Calculated properties

| formula | system | method | remark | result |
|---|---|---|---|---|
| HF-induced splitting of Ge(SiH3)(OH)2-SiH3 (SiGe model cluster) at its Ge–Si bond under aqueous conditions | no extra explicit H2O, [etchant] = 1 M, direct route, no adduct | r2SCAN-D4/SMD//B3LYP-D4 | this method missed its lab check; the change with temperature is unreliable; ωB97M-V's barriers for Ge and SiGe are far above those from measured etch rates | log10 of the Eyring rate per bond in s⁻¹ (80 °C, 1 mol/L of etchant) -10.7 |
| SiGe (F-43m) with V replacing 1.56% of the Si atoms (3.7×10²⁰ cm⁻³) | ordered alloy, periodically repeated neutral dopants, lattice constants fixed at the undoped r2SCAN values, no SOC | TASK on r2SCAN geometries | not checked against measurements | energy of the conduction valley at L relative to the band edge (undoped host) 0.541 eV |
| CH2 adsorbed on Ru(0001) precovered with 1.3 dmpd per nm² | 1.59 nm² cell, dmpd: 2,4-dimethylpentadienyl | rev-vdW-DF2 | - | net Bader charge on the adsorbate -0.49 e; work function change on adsorption -0.08 eV; highest harmonic wavenumber of the adsorbate 2940 cm-1 |
| rock-salt magnesium monoxide | nitrogen replacing oxygen, M_tot = 1 μ_B at q = +2, M_tot = 2 μ_B at q = +1 | r²SCAN | one charge is never the lowest (negative U); one charge would lose its carrier to a band; this method missed its lab check | transition level above valence band (+2/+1) -1.02 eV; transition level below conduction band (+2/+1) 6.71 eV |
| ring-opening of surface-bound cyclo[CCHCHCHCH] into CHCHCHCHC* on the aluminum/ruthenium-terminated (110) facet of RuAl | - | r2SCAN+rVV10//rev-vdW-DF2 | the same calculation in rev-vdW-DF2 missed its lab check; the slab's lower magnetic state isn't used | activation barrier from the adsorbed reactant 0.51 eV |
| HCl-induced splitting of Sc(OH)F(H2O)-OSc(OH)2(H2O) (Sc2O3 model cluster) at its Sc–O bond under aqueous conditions | microsolvated by 3 additional waters, etchant at 1 mol L⁻¹ with its components already associated, alternative to the lowest-energy path found, new group first adds to the metal | LC-ωPBE-D3(BJ)/SMD//B3LYP-D4 | this method missed its lab check; the metal has fewer neighbors than in many solids, so may react far more easily than its film; the metal may hold too few waters; ωB97M-V's barriers on metals are below measured ones; forms with a further bridge, which can be much lower, were left out | Gibbs energy barrier at 25 °C (largest rise from the reactants or any minimum reached first) 53.8 kJ/mol |
| c-boron nitride | beryllium replacing boron next to a nitrogen vacancy defect, charge -1, spin 1/2, about Cs symmetry, nucleus: B with 3 N at 1.54 to 1.62 Å, 2.67 Å from the atom with the most spin, mean of 2 alike | PBEsol on HSE06 geometries | - | isotropic ¹¹B hyperfine coupling a 68.9 MHz; axial ¹¹B hyperfine coupling b (A∥ = a + 2b) 7.05 MHz; quadrupole coupling eQVzz/h of ¹¹B -0.52 MHz; net spin on the atom (in its Voronoi cell) 0.105 electrons |
| bare (111)-oriented Ir | band of the antisymmetric C-H stretch of CH2 bonded to C and Ir (one mode per cell) at the reacting site before the step ZnEt* → Zn* + Et* (earlier: ZnEt2 dissociates at its bond to Et), cell covering 1.0 square nanometres | r2SCAN+rVV10 | such values missed their lab check in r2SCAN+rVV10; noisy force constants | harmonic wavenumber 3059 cm-1; anharmonic wavenumber (Morse estimate) 2923 cm-1; harmonic wavenumber with D in place of H 2268 cm-1 |
| wurtzite aluminium nitride | silver replacing aluminum, q = +1, 3 unpaired e⁻, directional avg., excl. free-carrier scattering | PBEsol (partly with r2SCAN force constants) + T-matrix and Boltzmann transport | the same calculation in r2SCAN missed its lab check on dopants that give free carriers; the defect's scattering is probably a little low; leaves out scattering by the defect's spin or reorientation; from a small supercell, whose images affect the defect strongly | threshold defect concentration (lowering the lattice thermal conductivity at 300 K by 10%) 2.2e+18 cm⁻³; threshold defect concentration (lowering the lattice thermal conductivity at 300 K by 50%) 4.7e+19 cm⁻³ |
| Rh(111) (clean surface) | ordered monolayer of the carboxylic acid C11H5F17O2 (R-COOH → RCOO* + ½ H2, R = 1H,1H,2H,2H-perfluorodecyl) | r2SCAN+rVV10 on rev-vdW-DF2 geometries | this kind of calculation missed its lab check | packing density with the lowest energy per molecule (out of 2.3, 2.68 and 3.22) 2.68 molecules/nm² |
| a-In–Ga–Zn–O with cation ratio In:Ga:Zn = 5:1:6 | O atom (bonded to 1 In and 3 Zn at 1.92 to 2.27 Å), quenched, defect-free, sample ID 6 | LAK on r2SCAN geometries | such values missed their lab check; a learned potential made the glass; the sign means little, as η is near 1 | quadrupole coupling C_Q of ¹⁷O 1.09 MHz |
| gaseous W(C2Me2)(CO)4 | name: (2-butyne)tetracarbonyltungsten | G0W0@ωB97X-D3(BJ)//ωB97X-D3(BJ) | not checked against measurements | binding energy of occupied level 19 (counted from the highest, with levels of like energy grouped) 19.1 eV; binding energy of occupied level 20 (counted from the highest, with levels of like energy grouped) 22.0 eV; binding energy of occupied level 21 (counted from the highest, with levels of like energy grouped) 23.8 eV; binding energy of occupied level 22 (counted from the highest, with levels of like energy grouped) 25.2 eV; binding energy of occupied level 23 (counted from the highest, with levels of like energy grouped) 33.9 eV; binding energy of occupied level 24 (counted from the highest, with levels of like energy grouped) 34.7 eV |